Calculated properties

BaOs2P2 (space group I4/mmm) was studied in r²SCAN, where its phonon-limited resistivity at 300 K along the best direction in r2SCAN equals 22.88 μΩ cm. Within GGA-PBEsol, hexagonal Hg5Li (space group P-62m) is found to have a logarithmic mean energy of the phonons that couple of 3.5 meV, a London penetration depth without defects of 54 nm, a coherence length without defects of 235 nm, a spread of the superconducting gap over the Fermi surface of 33 % and a product of λ and the phonons' mean square energy of 39 meV².